Calculated properties

compound	space group	theory	result
Li3Cu3Ta2S8	I222	r2SCAN	electrons per atom (filled shells, Cu 3d) 9.7; band centre from the valence band top (filled shells, Cu 3d) -1.92 eV; electrons per atom (filled shells, Ta 5d) 3.7; electrons per atom (filled shells, S 3p) 4.8; band centre from the valence band top (filled shells, S 3p) -2.88 eV
Re2O5(SO4)2	Pba2	r2SCAN+rVV10	quadrupole coupling size (S) 11.2 MHz; highest NQR line (S) 6.03 MHz
La2PtIn3	P63/mmc	r2SCAN	absorption of a small sphere in water (400 to 700 nm) 16 μm²/μm³; absorption of a small sphere in water (700 to 1350 nm) 5.3 μm²/μm³
Ta4GaC3	P63/mmc	r2SCAN	absorption of a small sphere in water (400 to 700 nm) 11 μm²/μm³; absorption of a small sphere in water (700 to 1350 nm) 3.8 μm²/μm³